First-principles data

r2SCAN+rVV10 run on MnCoS2 (P-4m2, #115), sheet, 1 layer finished: density of states within about 0.2 eV of the Fermi level = 0.566 states/eV per atom
BEEF-vdW run on BaCo2N2, (101) film, about 8 Å thick (on the ordered crystal's own axes), with Zn for the outermost Co finished: density of states within about 0.2 eV of the Fermi level = 0.388 states/eV per atom, spin polarisation near the Fermi level = -7.08 %, largest spin moment on one atom = 0.365 μB
PBEsol run on Ir2In3(0001) (P-3m1, #164), 11.0 Å film finished: density of states within about 0.2 eV of the Fermi level = 0.557 states/eV per atom
PBEsol run on NbRhPt3, (001) film, about 8 Å thick ({110} on the underlying tetragonal axes), with V for the outermost Nb finished: density of states within about 0.2 eV of the Fermi level = 0.937 states/eV per atom
HSE06 run on Ba2Pt2In(010) (C2/c, #15), 12.4 Å film finished: density of states within about 0.2 eV of the Fermi level = 0.404 states/eV per atom
r2SCAN run on YTe2(100) (P4/nmm, #129), 15.3 Å film (remark: doubtful) finished: density of states within about 0.2 eV of the Fermi level = 0.278 states/eV per atom
PBEsol run on La6RhSn2 (P-62m, #189) finished: density of states within about 0.2 eV of the Fermi level = 1.262 states/eV per atom, shear modulus (Hill average) = 18.60 GPa, Young's modulus (Hill average) = 49.89 GPa, elastic constant C11 = 78.32 GPa, elastic constant C12 = 41.96 GPa, elastic constant C13 = 41.62 GPa
r2SCAN+SOC run on NbW2Mo3(100) (Cmmm, #65), 9.0 Å film finished: density of states within about 0.2 eV of the Fermi level = 0.671 states/eV per atom